First-principles data

Calculations on the (11-20) facet of trigonal InN2Sc [P3m1] (7.1-Å-thick slab) with PW91 yield an ionization energy of 4.63 eV.